Within r2SCAN+rVV10, TiI4 adsorbate on a clean TiO2(101) substrate (anatase phase) (0.86 intact molecules per nm²) is found to have a shortest interfacial I-Ti bond, adsorbate I to substrate Ti of 2.87 Å, a shortest interfacial Ti-O bond, adsorbate Ti to substrate O of 1.89 Å and a largest change in iodine-titanium bond length on adsorption of 0.247 Å.
Within HSE06 ΔSCF on r2SCAN+rVV10 geometries, a surface Al atom (bonded to 3 O, and to N of the adsorbate; 0.3 Å above the adsorbate-free surface's top heavy atom) beside the adsorbed product of the step SiMe2(NMe2)2 → SiMe2(NMe2)* + NMe2* on bare α-Al2O3(0001) (coverage 0.73 per nm²) (remark: its lab check passed, but had no case like this; the product may have lower forms) is found to have a binding energy offset of the aluminum 2p3/2 photoemission peak from the substrate's own peak of -0.44 eV.
Within r2SCAN+rVV10, the band of the symmetric N-H stretch of NH2 bonded to two Hf (4 modes per cell) on aminated monoclinic HfO2(001), with 3.8 bridging NH2 and 3.8 bridging OH per nm² (simulation cell of 1.1 nm²) is found to have a mean length of the bonds involved in the stretch of 1.014 Å and an interatomic force constant along the bond axis, from the Cartesian Hessian of 40.9 eV/Å².
the gas-phase reaction [Be(NH2)2]2 → 2 Be(NH2)2 was studied in CCSD(T)//PBE0-D3(BJ) (remark: not checked against measurements), where its dissociation enthalpy ΔH at 298 K equals 205.4 kJ mol⁻¹.
the gas-phase dissociative ionization e⁻ + Mo(EtCp)(CO) → Mo(EtCp)⁺ (rearranged) + CO + 2 e⁻ was studied in r2SCAN-D4//ωB97X-D3(BJ) (remark: not checked against measurements), where its thermochemical threshold at 0 K equals 8.15 eV.
B replacing Al in zinc-blende aluminum phosphide in No. 216 (uncharged defects, concentration 1×10^20 cm^-3) was studied in HSE06 (partly with r2SCAN force constants) + T-matrix and Boltzmann transport (remark: the same calculation in r2SCAN missed its lab check), where its lattice thermal conductivity (T = 300 K, boundary mean free path Λ$_b$ = 20 nm) equals 11.4 W/(m·K), its lattice thermal conductivity (T = 300 K, boundary mean free path Λ$_b$ = 100 nm) equals 24.2 W/(m·K) and its lattice thermal conductivity (T = 300 K, boundary mean free path Λ$_b$ = 1000 nm) equals 46.2 W/(m·K).
the gas-phase dissociative ionization e⁻ + GaCl(OMe) → GaCl⁺ + OCH3 + 2 e⁻ was studied in PBE0-D3(BJ)//ωB97X-D3(BJ) (remark: not checked against measurements), where its thermochemical threshold at 0 K equals 11.20 eV.
MoO(CH$_3$)Cl$_3$* + H* -> MoOCl$_3$* + CH$_4$* on Mo (321) was studied in r2SCAN+rVV10//rev-vdW-DF2 (remark: this method puts whole depositions too far uphill), where its ΔE$_{rxn}$ (species adsorbed separately) equals -0.19 eV.
Within HSE06 on r2SCAN+rVV10 geometries, a bilayer of H-MoSTe (Te-Mo-S from the bottom) on WSe2 in AbA BcB stacking (atomic planes listed from the bottom, A/B/C for anions, layers strained to share one in-plane unit cell) (remark: not checked against measurements) is found to have a calculated VBM–CBM gap of 1.23 eV.
Cu_4 on clean W-terminated WC(0001) (lowest-energy flat-lying configuration) was studied in r2SCAN+rVV10, where its closest Cu···Cu contact within the cluster equals 2.45 Å, its closest contact with a surface W atom equals 2.43 Å, its cluster net charge from Bader analysis equals -0.95 e, its net spin magnetisation of the cluster by Hirshfeld partitioning equals 0.0 μB and its cluster–substrate binding energy excluding the relaxation of the detached cluster (positive = bound) equals 9.80 eV.
Ni$_3$Li$_5$N$_3$ in No. 189 was studied in RPBE, where its a equals 6.6441 Å and its unit-cell edge length c equals 3.4885 Å.
Within rev-vdW-DF2//r2SCAN+rVV10, the removal of one surface atom as GeF2(g) on originally adsorbate-free Ge(100) with buckled dimer rows in p(2×2) order, with 6.3 F nm⁻² added by adsorption (cell area 1.28 nm²) (remark: not checked against measurements; an upper bound) is found to have an energy required for removal at the least strongly held site found, any ligands being taken from the surface of 1.84 eV.
An O atom (bonded to 3 Ga; 3.03 Å from the defect) at an O vacancy (charge +2; the missing O was bonded to 3 Ga; nearest metals Ga at 2.3 Å, Ga at 2.4 Å, Ga at 2.7 Å, Ga at 3.0 Å and Ga at 3.3 Å) in amorphous Ga2O3 was studied in DFT-r2SCAN (remark: such values missed their lab check; a learned potential made the glass), where its ¹⁷O NMR quadrupolar coupling parameter C_Q equals 4.27 MHz and its quadrupolar asymmetry parameter η$_Q$ equals 0.36.
Within r2SCAN-D4//ωB97X-D3(BJ), the gas-phase dissociative ionization e⁻ + YCl3(NHMe2) → YCl3⁺ + HNMe2 + 2 e⁻ (remark: not checked against measurements) is found to have a thermochemical threshold at 0 K of 11.99 eV.
Within scalar-relativistic PBE0, the Ne–Ba pair (neutral atoms, isolated) (lowest potential curve found, separated-atom asymptote set to zero) (remark: not checked against measurements; the basis may hold a barely bound electron too tightly) is found to have an interaction energy ΔE$_{int}$ at 0.35 Å of 2792.2 eV.
polar orthorhombic (Pca21) HfO2 with Mg on 3.12% of the cation sites and compensating vacancies on 1.56% of the O sites ((111) film at 0% biaxial strain, one quasi-random Hf31MgO63 cell, uniform polarization reversal with the polar and spacer layers swapping roles) was studied in DFT-r2SCAN (remark: not checked against measurements), where its ΔE(reversed − initial), same dopant site occupancy equals 17.7 meV per formula unit and its P$_s$ = ΔP/2 along the c axis equals 49.0 μC/cm2.
A pair made of Mg replacing Si and an O vacancy defect in α-quartz silica (charge -1, spin 1/2, about C1 symmetry, nucleus: O with 1 Si at 1.56 Å and 1 Mg at 1.84 Å, 3.38 Å from the atom with the most spin) was studied in PBEsol on HSE06 geometries, where its ¹⁷O isotropic hyperfine coupling constant equals -13.4 MHz, its anisotropic part b of the ¹⁷O hyperfine interaction (A∥ = a$_{iso}$ + 2b) equals -3.50 MHz, its e²qQ/h for ¹⁷O equals -2.38 MHz and its net spin within the atom's Voronoi cell equals 0.026 electrons.
the gas-phase reaction Y(iBu)3 → Y(iBu)2 + iBu was studied in r2SCAN-D4//PBE0-D3(BJ) (remark: not checked against measurements), where its DH_298 (bond dissociation enthalpy) equals 268.5 kJ mol⁻¹.
gaseous SiEt2Cl2 (name: dichlorodiethylsilane) was studied in ωB97M-V//ωB97X-D3(BJ) (remark: not checked against measurements), where its vertical ionization energy equals 10.31 eV and its adiabatic ionization energy (AIE) equals 9.56 eV.
The reaction H* + H* → H2(g) (recombinative desorption) at the two atoms of one dimer (Si-H and Si-H) on H-terminated Si(001)-(2×1) with one subsurface P atom directly below the reaction site (surface supercell of 2.36 nm²) was studied in transition-state theory on RPBE//r2SCAN+rVV10 (remark: r2SCAN+rVV10 missed its lab check on barriers), where its log₁₀ of the first-order rate constant for barrier crossing at 400 °C, in s⁻¹ equals -0.6, its log₁₀ of the first-order rate constant for barrier crossing at 600 °C, in s⁻¹ equals 2.8, its log₁₀ of the first-order rate constant for barrier crossing at 800 °C, in s⁻¹ equals 4.9 and its log₁₀ of the first-order rate constant for barrier crossing at 1000 °C, in s⁻¹ equals 6.4.
La_Hf–V_O complex at the 180° (100) domain wall in orthorhombic Pca2_1 HfO$_2$ (with the tetragonal pattern reversed and the polar layers in register, charge +1, defect at (0, 0, 0) and (-0.25, -0.25, -0.25) of the non-polar parent's cell, 3-fold O site, one defect per 51 Å² of wall) was studied in HSE06 on r2SCAN+rVV10 geometries (remark: not checked against measurements; the defect changes its form as the wall passes; uncorrected for its images' field, which can attract the wall), where its absolute value of the defect energy difference between the two domains equals 1.500 eV.
Within G₀W₀@r2SCAN + r2SCAN+rVV10 relaxation energies, Sn replacing S in 2H-molybdenum disulfide in No. 194 (remark: not converged with the cell's size; not checked against measurements) is found to have a transition level ε(−/2−) measured from the VBM of 1.07 eV.
copper in No. 225 (constant hydrostatic P = 8 GPa, tension ∥ [100], other σ$_{ij}$ relaxed, σ and ε referenced to the state under P alone) was studied in DFT-r2SCAN (remark: past the first instability in r2SCAN), where its stiffness of the softest long-wavelength acoustic mode at a tensile strain of 10% equals -3.1 GPa, its stiffness of the softest long-wavelength acoustic mode at a tensile strain of 12.5% equals -9.4 GPa, its stiffness of the softest long-wavelength acoustic mode at a tensile strain of 20% equals -24.2 GPa and its stiffness of the softest long-wavelength acoustic mode at a tensile strain of 32.5% equals -37.0 GPa.
Within r2SCAN+SOC, RhTi$_2$ in No. 139 (remark: not checked against measurements) is found to have an a-axis Drude plasma energy squared of 18.7 eV² and a cc component of the squared intraband plasma frequency, (ħω_p,cc)² of 10.4 eV².
the gas-phase reaction Lu(NEtMe)3 → LuH(NEtMe)2 + MeN=CHMe was studied in r2SCAN-D4//PBE0-D3(BJ) (remark: not checked against measurements; the saddle lies below the separated products), where its ΔH‡_298K for a single step equals 75.9 kJ mol⁻¹.
Within HSE06 on r2SCAN geometries, a Ga atom (bonded to 5 O at 1.87 to 2.01 Å) in amorphous phase of InGaZnO$_4$ (270 K/ps quench) (non-defective cell, melt-quench realization 8) (remark: such values missed their lab check; a learned potential made the glass) is found to have a gallium-71 quadrupolar coupling C_Q of 14.0 MHz.
One impact of a neutral 15 eV Ar atom on Ru(0001) without adsorbates (incident perpendicular to a 0 K slab, targeted 0.1 Å from the uppermost Ru atom, undeflected path passing 0.10 Å from a top Ru atom and 1.48 Å from one 2.0 Å below the top, at the instant of peak force on the projectile) was studied in r2SCAN molecular dynamics (remark: one trajectory, not a mean), where its net force on the projectile equals 44.9 eV/Å, its nearest-neighbour projectile–Ru separation d$_{NN}$ equals 1.61 Å, its depth of the incident particle beneath the highest host atom (negative when above) equals -1.53 Å and its projectile kinetic energy equals 1.11 eV.
the gas-phase formation of Sc(HCOO)Cl$_2$ and HCl from ScCl$_3$ and HCOOH by protonolysis was studied in ωB97X-D3(BJ), where its entropy of the singlet transition state relative to the separated reactants at 298 K and 1 bar equals -160.9 J/(mol K) and its ΔE$_{ZPE}$ (singlet TS minus separated reactants) equals -7.9 kJ mol⁻¹.
CH$_3$CHCH(ads) → CH$_3$CCH(ads) + H(ads) on HfN(100) with mixed Hf/N termination was studied in rev-vdW-DF2 (remark: not checked against measurements; the program warned about an electronic state), where its ΔE$_{rxn}$ (species adsorbed separately) equals 0.38 eV.
The etch step (*Si)2SiH2 → the surface without it + SiH2(g) (SiH2 leaving; once the site has reacted with 1 H2) on Si(100)-(2×1), with one H on each dimer atom (1.18 nm² cell) was studied in HSE06-D3(BJ)//r2SCAN+rVV10 (remark: r2SCAN+rVV10 missed its lab check on desorption), where its ΔE$_{rxn}$ (to separated products) equals 4.98 eV.
The reaction CH3* + H* → CH4(g) (recombinative desorption) at two neighbouring top atoms (Ga-CH3 and Ga-H) on otherwise H-terminated GaN(0001) slab with its in-plane lattice constants strained by +3.0% (H-covered to 0.75 monolayer, 1.11 nm² periodic surface cell) was studied in r2SCAN+rVV10, where its ΔZPE‡ equals -0.08 eV and its ZPE correction to the reaction energy, with separated products as the final state equals 0.01 eV.
Within PBE0-D3(BJ)//ωB97X-D3(BJ), the gas-phase dissociative ionization e⁻ + HfCl3(OSiMe3) → HfCl3 + OSiMe3⁺ (rearranged) + 2 e⁻ (remark: not checked against measurements) is found to have a thermochemical threshold at 0 K of 12.07 eV.